Calculated properties

With r²SCAN, we obtain for orthorhombic HfTiNbSnB<sub>5</sub> (space group Cmcm) an enthalpy of formation of -0.81 eV per atom.
Calculations on trigonal GeSbBr (space group P-3m1) with r2SCAN+D4 yield an enthalpy of formation of -0.19 eV per atom.
With r²SCAN, we obtain for triclinic TaW<sub>2</sub>MoTcO<sub>15</sub> (space group P-1) an enthalpy of formation of -2.17 eV per atom.
Calculations on Sc3Pd2Pt6Sn4 (space group R-3m) with r²SCAN yield an enthalpy of formation of -0.78 eV per atom.
Calculations on hexagonal CeThO<sub>4</sub> (space group P6<sub>3</sub>mc) with r2SCAN+rVV10 yield an enthalpy of formation of -3.87 eV per atom.
Calculations on Zr2N2Te (space group P21/m) with r2SCAN+D4 yield an enthalpy of formation of -1.70 eV per atom.
Calculations on rhombohedral Zr<sub>15</sub>WO<sub>9</sub>N<sub>16</sub> (space group R3) with r²SCAN yield an enthalpy of formation of -2.32 eV per atom.
With r2SCAN+rVV10, we obtain for tetragonal LaBiSe (space group P4/nmm) an enthalpy of formation of -1.68 eV per atom.
With HSEsol, we obtain for LiCu15Zn8Sn8OTe7Se24 (space group P1) an enthalpy of formation of -0.51 eV per atom.
Calculations on tetragonal Ni<sub>5</sub>Be<sub>4</sub>Te (space group P4/nmm) with r²SCAN yield an enthalpy of formation of -0.40 eV per atom.
Calculations on NaCu2Mn2V3O12 (space group C2/c) with r²SCAN yield an enthalpy of formation of -2.12 eV per atom.
With r2SCAN+rVV10, we obtain for orthorhombic Zn<sub>35</sub>PtTe<sub>36</sub> (space group Pmm2) an enthalpy of formation of -0.50 eV per atom.
Calculations on monoclinic Ag<sub>4</sub>CdGe<sub>2</sub>S<sub>7</sub> (space group Cc) with r²SCAN yield an enthalpy of formation of -0.38 eV per atom.
With r2SCAN+U, we obtain for Sr2TbMoO6 (space group C2/m) an enthalpy of formation of -3.07 eV per atom.
Calculations on chalcopyrite CuBSe2 (space group I-42d) with HSE06 yield an enthalpy of formation of -0.24 eV per atom.
With r²SCAN, we obtain for IrSiP (space group Pmn21) an enthalpy of formation of -0.64 eV per atom.
Calculations on trigonal Li<sub>18</sub>BeZn<sub>5</sub>P<sub>3</sub> (space group P31m) with PBEsol yield an enthalpy of formation of -0.36 eV per atom.
Calculations on rhombohedral Ru<sub>2</sub>Pt (space group R-3m) with r²SCAN yield an enthalpy of formation of 0.00 eV per atom.
When SnSe (Pnma) is measured, the formation enthalpy is -21.7 kcal/mol (298 K, hot-zone calorimetry). Calculations on SnSe (space group Pnma) with HSE06+D3 yield an enthalpy of formation of -0.51 eV per atom.
Calculations on rhombohedral PtTe (space group R-3m) with r2SCAN+rVV10 yield an enthalpy of formation of -0.21 eV per atom.
With r2SCAN+rVV10, we obtain for Ni5CuZnGa2As (space group R3m) an enthalpy of formation of -0.24 eV per atom.
Experimentally, PtO2 (phase not stated) has a formation enthalpy of -133.3 kJ/mol. Calculations on CaCl2-type platinum dioxide with r²SCAN yield an enthalpy of formation of -0.62 eV per atom.
With HSE06, we obtain for monoclinic MgAu<sub>2</sub>TiO<sub>4</sub> (space group C2/m) an enthalpy of formation of -1.87 eV per atom.
With r²SCAN, we obtain for Au2In (space group I4/mmm) an enthalpy of formation of -0.18 eV per atom.
Calculations on rhombohedral TlDyO<sub>2</sub> (space group R-3m) with HSE06 yield an enthalpy of formation of -2.38 eV per atom.
Experiment gives NiCr2O4 (phase not stated) a formation enthalpy of -328.42 kcal/mol (298 K). Calculations on rhombohedral nickel chromite (space group R-3m) with r2SCAN+U yield an enthalpy of formation of -2.03 eV per atom.
With r²SCAN, we obtain for orthorhombic CaNiPt<sub>4</sub> (space group Cmmm) an enthalpy of formation of -0.54 eV per atom.
Calculations on calcite-type indium borate (space group R-3c) with r²SCAN yield an enthalpy of formation of -2.29 eV per atom.
Experiment gives BN (F-43m) a formation enthalpy of -266.8 kJ/mol (cubic (c-BN), 298 K, fluorine combustion calorimetry). Calculations on BN (space group F-43m) with r2SCAN+D4 yield an enthalpy of formation of -1.37 eV per atom.
With BEEF-vdW, we obtain for rhombohedral Pt<sub>5</sub>Ag<sub>3</sub> (space group R-3m) an enthalpy of formation of -0.01 eV per atom.
Calculations on rhombohedral TlLaTe<sub>2</sub> (space group R-3m) with r2SCAN+rVV10 yield an enthalpy of formation of -1.32 eV per atom.
Calculations on trigonal Fe<sub>4</sub>Ge(BO<sub>3</sub>)<sub>4</sub>(SO<sub>4</sub>)<sub>2</sub> (space group P-3) with r2SCAN+U+rVV10 yield an enthalpy of formation of -1.93 eV per atom.